At the DFT (r2SCAN) level, Pd8Nb2Ge (space group Immm) shows a N(E_F) of 0.42 per eV per atom.
At the DFT (r2SCAN) level, Ti2Ga2Al (space group P4/m) shows a reflectance at 450 nm of 48 %, a reflectance at 550 nm of 50 %, a reflectance at 633 nm of 52 % and a reflectance at 650 nm of 52 %.